Calculated properties

[DFT (LDA)] BaCeO3 (perovskite), Pnma, stress-free, axes apc ≤ bpc ≤ cpc (remark: this method missed its lab check): lattice constant a = 4.330 Å, lattice constant b = 4.348 Å, lattice constant c = 4.348 Å, volume per formula unit = 81.87 Å³
[ωB97M(2)//PBE0-D3(BJ)] gas-phase reaction W(CO)5(SMe2) → W(CO)5 + Me2S (remark: this method missed its lab check): bond dissociation enthalpy at 298 K = 166.9 kJ/mol
[transition-state theory on ωB97M-V//r²SCAN+rVV10] Si(100)-(2×1):H with one H per dimer atom, reaction Ru(dmbd)(CO)3 → Ru(dmbd)(CO)2* + CO (Ru(dmbd)(CO)3 = tricarbonyl(2,3-dimethylbutadiene)ruthenium), 1.18 nm² surface unit cell, gas-phase pressure of 10 Pa (remark: r2SCAN+rVV10 missed its lab check on sticking probabilities; with estimated vibrations): log10 of the net rate per site in s⁻¹, ignoring competing reactions (150 °C) = -11.2, log10 of the net rate per site in s⁻¹, ignoring competing reactions (250 °C) = -9.1, log10 of the net rate per site in s⁻¹, ignoring competing reactions (350 °C) = -7.6, log10 of the net rate per site in s⁻¹, ignoring competing reactions (450 °C) = -6.5
[HSE06 ΔSCF on r²SCAN geometries] 4H-silicon carbide, O-H pair (O(C)–H(i)), 4H polytype, charge +1, on the C site with 4 Si at 1.88 to 1.90 Å, atom: C with 4 Si at 1.88 to 1.93 Å, 3.1 Å from the defect (remark: such values missed their lab check): core-level C 1s binding-energy shift (relative to the same site in the perfect crystal) = 0.69 eV, core-level C 1s binding-energy shift (relative to the mean over C's sites in the perfect crystal) = 0.67 eV
[RPBE//rev-vdW-DF2] CH3CH(CH3)NCHCH adsorbed on Si-terminated NiSi2(111) (remark: the same calculation in rev-vdW-DF2 missed its lab check): formation energy (against CH4(g), NH3(g) and H2(g)) = 5.52 eV
[CCSD(T)//ωB97X-D3(BJ)] dissociative electron ionisation of an isolated BaBr molecule (products: Ba, Br⁺, 2 e⁻) (remark: not checked against measurements): thermochemical threshold energy at 0 K = 15.60 eV
[harmonic transition-state theory on optB88-vdW//rev-vdW-DF2] Rh(111) surface reaction step Al(CH3)3Cl(s) + RhCl2(s) → Al(CH3)2Cl(s) + Rh(CH3)Cl2(s), with (s) denoting an adsorbed surface species (remark: the same calculation in rev-vdW-DF2 missed its lab check on barriers; only an estimate, as no saddle converged; further bonds break past the saddle): log10 of the backward rate constant in s⁻¹ (300 °C, per site at unit coverages) = 3.1
[RPBE ΔSCF on r²SCAN+rVV10 geometries] bare cubic TaN(100), distorted, surface Ta atom (bonded to H and 5 N; 0.5 Å below the adsorbate-free surface's top heavy atom; one of 3 alike) beside reacted trisilylamine (split into SiH2 (on N and Ta), 3 × H (on Ta) and H4NSi2 (on N and Ta)), coverage 0.65 per nm² (remark: its lab check passed, but had no case like this; the thin slab distorts; the surface is metastable, as it has a lower form; the slab is probably too thin, so it may be 0.4 eV off; other products may be lower): core-level Ta 4f7/2 binding-energy shift (relative to the substrate's own line) = -0.42 eV
[binary-encounter-Bethe (BEB) theory on Hartree-Fock orbitals with an ωB97M-V threshold] gaseous Te(SiH3), name: (silyl)tellurium (remark: not checked against measurements): total electron-impact ionization cross section at 70 eV = 9.60 Å², total electron-impact ionization cross section at 100 eV = 8.71 Å², total electron-impact ionization cross section at 200 eV = 6.24 Å², total electron-impact ionization cross section at 500 eV = 3.38 Å², total electron-impact ionization cross section at 1000 eV = 1.99 Å²
[harmonic transition-state theory on RPBE//rev-vdW-DF2] reaction Ru(Me-amd)2* + H* → Ru(Me-amd)* + HMe-amd* on Ru(0001), HMe-amd: N,N'-dimethylacetamidine, Me-amd: N,N'-dimethylacetamidinate (remark: the path may rise further; a much lower path may exist; only an estimate, as no saddle converged): log10 of the forward rate constant in s⁻¹ (200 °C, per site at unit coverages) = 3.7, log10 of the forward rate constant in s⁻¹ (300 °C, per site at unit coverages) = 5.6, log10 of the forward rate constant in s⁻¹ (400 °C, per site at unit coverages) = 7.0, log10 of the backward rate constant in s⁻¹ (300 °C, per site at unit coverages) = 5.2
[ωB97M-V//ωB97X-D3(BJ)] gas-phase DEA channel NiCl2(NH3) + e⁻ → NiCl2⁻ + NH3 (remark: not checked against measurements): thermochemical threshold energy at 0 K = -1.77 eV
[r²SCAN with semicore states] amorphous In-Ga-Zn-O (In:Ga:Zn = 3:1:2), O atom (bonded to 3 In and 1 Zn at 1.91 to 2.27 Å), pristine structure from quench run 2 (remark: such values missed their lab check; a learned potential made the glass): quadrupole coupling C_Q of ¹⁷O = 2.42 MHz
[LAK on r²SCAN geometries] amorphous In-Ga-Zn-O (In:Ga:Zn = 3:2:1), O atom (bonded to 3 Ga; 3.87 Å from the defect) at interstitial H (charge -1; as a hydroxyl; nearest metals Ga at 2.3 Å, Zn at 2.5 Å, Ga at 2.6 Å, In at 2.8 Å and In at 2.8 Å) (remark: such values missed their lab check; a learned potential made the glass; metals trap two of the electrons, and in HSE06 such forms are almost never as stable as charge +1; includes a lasting rearrangement of the glass): quadrupole coupling C_Q of ¹⁷O = 4.40 MHz
[transition-state theory on r²SCAN+rVV10] amorphous SiO2 with Si-bound CH3 groups at an areal density of 4.1 nm⁻², RuO4 adsorbed, lateral cell area: 1.45 nm² (remark: not checked against measurements; a lower, reacted state exists; one patch of a glass that a learned potential made; the slab may have a lower form): Arrhenius activation energy of molecular desorption (250 °C) = 0.44 eV, log10 of the prefactor of molecular desorption in s⁻¹ (250 °C) = 15.2, log10 of the rate constant of molecular desorption in s⁻¹ (150 °C) = 10.0, log10 of the rate constant of molecular desorption in s⁻¹ (250 °C) = 11.0, log10 of the rate constant of molecular desorption in s⁻¹ (350 °C) = 11.7, log10 of the rate constant of molecular desorption in s⁻¹ (450 °C) = 12.1
[binary-encounter-Bethe (BEB) theory on Hartree-Fock orbitals with an ωB97M-V threshold] gaseous GaH3(NH3), name: amminetrihydridogallium (remark: not checked against measurements): total electron-impact ionization cross section at 12 eV = 0.672 Å², total electron-impact ionization cross section at 15 eV = 1.73 Å², total electron-impact ionization cross section at 20 eV = 3.29 Å², total electron-impact ionization cross section at 30 eV = 5.52 Å², total electron-impact ionization cross section at 50 eV = 7.22 Å², total electron-impact ionization cross section at 70 eV = 7.52 Å²
[ωB97X-D3(BJ)] gaseous MgCl(OH)⁺, doublet, cation of: chloro(hydroxo)magnesium: harmonic wavenumber (mode 1 of 6 in ascending order) = 194 cm-1, harmonic wavenumber (mode 2 of 6 in ascending order) = 257 cm-1, harmonic wavenumber (mode 3 of 6 in ascending order) = 427 cm-1, harmonic wavenumber (mode 4 of 6 in ascending order) = 521 cm-1, harmonic wavenumber (mode 5 of 6 in ascending order) = 644 cm-1, harmonic wavenumber (mode 6 of 6 in ascending order) = 3839 cm-1
[r²SCAN-D4/SMD//B3LYP-D4 with 12 explicit outer waters] half-reaction [Mn(OH)2(H2O)4]⁺(aq) + e⁻ → [Mn(OH)2(H2O)4](aq) (remark: the method's mean absolute error on like measurements is 0.30 V): standard reduction potential vs SHE = 0.03 V
[scalar-relativistic r²SCAN] isolated neutral S–Ga atom pair, lowest state found, E(AB) − E(A) − E(B) (remark: not checked against measurements): interaction energy (1.1 Å apart) = 45.18 eV, interaction energy (1.2 Å apart) = 28.31 eV, interaction energy (1.3 Å apart) = 16.78 eV, interaction energy (1.4 Å apart) = 8.949 eV, interaction energy (1.5 Å apart) = 3.736 eV, interaction energy (1.6 Å apart) = 0.368 eV
[r²SCAN on r²SCAN+rVV10 geometries] freestanding HfO2 membrane with (001) faces and 6 cation layers, derived from the polar oIII polymorph (Pca2_1), polar along c, 1 O removed from each face per 26 Å² cell and 2 Cl added per O removed, polarity labels refer to the as-cut slab (remark: not checked against measurements): energy of the crystal that it was cut from relative to the bulk monoclinic (P21/c) phase = 61.7 meV per cation
[r²SCAN+rVV10//rev-vdW-DF2] H2 on Mo(321) with 13.5 preadsorbed H atoms per nm², simulation cell of 1.11 nm² in the surface plane (remark: the same calculation in rev-vdW-DF2 missed its lab check on clean surfaces; it may split as it lands): change in adsorption energy from the clean surface (positive if weaker) = 0.26 eV
[r²SCAN+rVV10] amorphous SiOCN with 11% H (modelled as Si40O40N18C10H14), one CO molecule, at one cell's bottleneck, in a ring of 9 Si, 2 C, 4 N and 3 O atoms, centred 1.94 Å from the nearest atom of the undisturbed glass, closest contact C to H 2.32 Å, at the transition state (remark: the glass is a bond-switching model; for the intact gas, which may also react with the glass): Bader charge of the molecule = -0.07 e, bond length in the molecule = 1.143 Å, largest displacement of an atom of the glass = 1.38 Å, strain energy of the glass = 0.47 eV
[hybrid DFT (HSE06)] sapphire (aluminum oxide), Ga at the Al position (GaAl), charge +1, spin 1/2, about C1 symmetry, nucleus: O with 3 Al at 1.87 to 1.95 Å and 1 Ga at 2.04 Å, 2.67 Å from the atom with the most spin: principal ¹⁷O hyperfine value (smallest in size) = 2.59 MHz, principal ¹⁷O hyperfine value (middle in size) = 2.72 MHz, principal ¹⁷O hyperfine value (largest in size) = -10.1 MHz, core-polarization part of the isotropic ¹⁷O hyperfine coupling = 3.27 MHz
[DFT (r2SCAN)] amorphous In-Ga-Zn-O (In:Ga:Zn = 1:1:2), O atom (bonded to 3 In and 1 Zn; 3.44 Å from the defect) at interstitial H (charge +1; as a hydroxyl; nearest metals Zn at 2.4 Å, Zn at 2.6 Å, Zn at 2.9 Å, In at 2.9 Å and In at 3.4 Å) (remark: not checked against measurements; a learned potential made the glass; without the cell's charged background, about 0.2 eV higher per unit of positive charge; with the core hole its sign may differ): initial-state O 1s binding-energy shift (relative to its element's mean in the defect-free film) = 0.38 eV, initial-state O 1s binding-energy shift (relative to the same atom without the defect) = 0.17 eV
[ωB97M-V with measured sublimation enthalpies and rev-vdW-DF2's formation energy of the solid] reaction of 2 RuCl4(g) with 14 SiH2I2(g) to give Ru2Si3(s), 7 SiI4(g), 4 SiCl2(g) and 14 H2(g) (remark: this method missed its lab check): reaction enthalpy at 298 K = -9.62 eV